Simulation summary

With BEEF-vdW, we obtain for Mg1 Rh2 Sn2 Y1 in C2/m an electronic density of states near the Fermi level (within about 0.4 eV) of 0.513 states/eV per atom.